Rh2NiCu (Cm), +1.5% uniaxial strain along [100]
functional: LDA
longest Cu–neighbour distance in the first coordination sphere: 2.631 angstrom
avg. transverse strain ε$_{T}$: -0.578 %

Cu2InGaO4 (Pnnm), +1% biaxial strain in the (100) plane
functional: PBE
longest Cu–neighbour distance in the first coordination sphere: 1.879 angstrom
strain perpendicular to the (100) plane: -0.854 %

In$_{3}$Cu$_{5}$O$_{4}$ (Cm, no. 8), at a pressure of 2.5 GPa
functional: r2SCAN
longest Cu–neighbour distance in the first coordination sphere: 1.874 angstrom
volumetric change: -3.165 %

AgCu$_{2}$Al$_{3}$ (Fmm2, no. 42)
functional: r2SCAN
longest Cu–neighbour distance in the first coordination sphere: 2.726 angstrom

CuGaPCl (I2$_{1}$2$_{1}$2$_{1}$, no. 24), +1% isotropic strain within the (100) plane
functional: PBEsol
longest Cu–neighbour distance in the first coordination sphere: 2.202 angstrom
strain perpendicular to the (100) plane: -0.805 %

CuGe$_{3}$Te$_{4}$ (Cmmm, no. 65), at a pressure of 4 GPa
functional: PBE
longest Cu–neighbour distance in the first coordination sphere: 2.796 angstrom
volumetric change: -6.274 %

AgCuO (Cmme, no. 67), +3.6% [001] uniaxial strain
functional: PBE
longest Cu–neighbour distance in the first coordination sphere: 1.830 angstrom

Ag2CuSn (Pmn21), +1.6% biaxial strain in the (100) plane
functional: PBEsol
longest Cu–neighbour distance in the first coordination sphere: 2.991 angstrom
strain perpendicular to the (100) plane: -1.837 %

Co$_{3}$Cu$_{2}$ (Immm, no. 71)
functional: LDA
longest Cu–neighbour distance in the first coordination sphere: 2.467 angstrom

copper peroxide (CuO$_{2}$) (Cmcm, no. 63)
functional: r2SCAN+D3(BJ)
longest Cu–neighbour distance in the first coordination sphere: 1.995 angstrom

Ni4AuCuSn2 (Amm2), -1% uniaxial strain along [100]
functional: PBEsol
longest Cu–neighbour distance in the first coordination sphere: 2.851 angstrom
avg. transverse strain ε$_{T}$: 0.426 %

BaCuF$_{4}$ (Cmc2$_{1}$, no. 36), +2% [100] uniaxial strain
functional: PBEsol
longest Cu–neighbour distance in the first coordination sphere: 2.231 angstrom

PtCu$_{2}$ (C2/m, no. 12), +3% isotropic strain within the (001) plane
functional: PBE
longest Cu–neighbour distance in the first coordination sphere: 2.838 angstrom
strain perpendicular to the (001) plane: -2.566 %

Na3CuO2 (Ibam)
functional: PBEsol
longest Cu–neighbour distance in the first coordination sphere: 1.870 angstrom

Co$_{2}$Ni$_{3}$CuAl$_{6}$ (Cm, no. 8), -3% [001] uniaxial strain
functional: PBE
longest Cu–neighbour distance in the first coordination sphere: 2.956 angstrom
avg. transverse strain ε$_{T}$: 0.896 %

Cu$_{3}$CSe (Pmmm, no. 47), +1% [100] uniaxial strain
functional: PBE
longest Cu–neighbour distance in the first coordination sphere: 2.002 angstrom
avg. transverse strain ε$_{T}$: -0.266 %

Cu4CoNiSn2 (Amm2), +1.2% uniaxial strain along [001]
functional: PBE
longest Cu–neighbour distance in the first coordination sphere: 2.910 angstrom
avg. transverse strain ε$_{T}$: -0.379 %

Ag5CuSn2 (Pmm2), -3% uniaxial strain along [100]
functional: r2SCAN
longest Cu–neighbour distance in the first coordination sphere: 3.046 angstrom
avg. transverse strain ε$_{T}$: 1.298 %

Cu$_{2}$SiP$_{2}$ (Pmmm, no. 47), at a pressure of 5 GPa
functional: r2SCAN
longest Cu–neighbour distance in the first coordination sphere: 2.589 angstrom
volumetric change: -4.611 %

Ir3CuAl12 (Pmm2)
functional: r2SCAN
longest Cu–neighbour distance in the first coordination sphere: 2.872 angstrom

TaCu (C2/m, no. 12), +2% isotropic strain within the (010) plane
functional: PBE
longest Cu–neighbour distance in the first coordination sphere: 3.249 angstrom
strain perpendicular to the (010) plane: -2.362 %

Cu$_{2}$Al$_{2}$SbPCl$_{2}$ (C2, no. 5), +0.8% isotropic strain within the (100) plane
functional: PBE
longest Cu–neighbour distance in the first coordination sphere: 2.198 angstrom
strain perpendicular to the (100) plane: -0.850 %

Cu$_{5}$NiSn$_{2}$ (Pm, no. 6), -0.8% [001] uniaxial strain
functional: PBEsol
longest Cu–neighbour distance in the first coordination sphere: 2.889 angstrom
avg. transverse strain ε$_{T}$: 0.259 %

CuInW$_{2}$O$_{8}$ (C2/c, no. 15), -0.5% isotropic strain within the (001) plane
functional: PBEsol
longest Cu–neighbour distance in the first coordination sphere: 2.294 angstrom
strain perpendicular to the (001) plane: 0.380 %

Au$_{7}$Cu$_{3}$ (C2, no. 5), -3% isotropic strain within the (100) plane
functional: PBE
longest Cu–neighbour distance in the first coordination sphere: 3.181 angstrom
strain perpendicular to the (100) plane: 5.171 %

CuSbCl$_{2}$I$_{2}$ (P3m1, no. 156), at a pressure of 1 GPa
functional: PBE+D3(BJ)
remark: doubtful
longest Cu–neighbour distance in the first coordination sphere: 2.766 angstrom

Mn$_{2}$Cu$_{2}$GeSb (Pmm2, no. 25), +2% isotropic strain within the (100) plane
functional: PBEsol
longest Cu–neighbour distance in the first coordination sphere: 2.828 angstrom
strain perpendicular to the (100) plane: -1.961 %

MnCu5 (P2/m), +0.75% uniaxial strain along [001]
functional: PBE
longest Cu–neighbour distance in the first coordination sphere: 2.629 angstrom
avg. transverse strain ε$_{T}$: -0.195 %

NaLiCu2Se2 (Immm), +1% biaxial strain in the (001) plane
functional: PBEsol
longest Cu–neighbour distance in the first coordination sphere: 2.258 angstrom
strain perpendicular to the (001) plane: -0.939 %

CuInAsCl (I212121)
functional: PBEsol
longest Cu–neighbour distance in the first coordination sphere: 2.421 angstrom